At the PET-OMAD-S (machine-learned potential) level, Pd7Zn [I4/mmm] shows a ΔE_f of -0.17 eV atom⁻¹.
At the DFT-LDA level, YNi₄Ga [Cmmm] shows a ΔE_f of -0.54 eV atom⁻¹.